Compound; Symmetry; Functional; Result
CaSn2Sb2; R-3m; r²SCAN+rVV10; Sb 5p-band center vs. E_F (occupied states) -3.10 eV
As2PtS3Y6; C2/m; DFT-r2SCAN; "As 4p-band center vs. E_F (occupied states) -3.07 eV; number of 3p electrons per sulfur atom in filled states 4.7; S 3p-band center vs. E_F (occupied states) -5.03 eV"
Hf4C2SbAs; P-6m2; DFT-r2SCAN; "Sb 5p-band center vs. E_F (occupied states) -3.66 eV; number of 4s electrons per arsenic atom in filled states 1.5; As 4s-band center vs. E_F (occupied states) -11.23 eV; number of 4p electrons per arsenic atom in filled states 3.8; As 4p-band center vs. E_F (occupied states) -3.16 eV"
α-CuInSe2; -; DFT-r2SCAN; Se 4p-band center vs. E_F (occupied states) -3.72 eV